When the recoil ejection of Ga from the surface of amorphous InGaZnO₄ (bare surface) (kick along the outward normal to the Ga atom, which has 4 Ga-O bonds to the surface and lies 1.28 Å below the highest atom, 1.16 nm² cell at 0 K) is calculated with r2SCAN molecular dynamics (remark: not checked against measurements; a learned potential made the glass), the estimated outward kinetic energy of the ejected Ga atom after a recoil of 14.85 eV is 0.31 eV and the estimated outward kinetic energy of the ejected Ga atom after a recoil of 17.04 eV is 3.17 eV.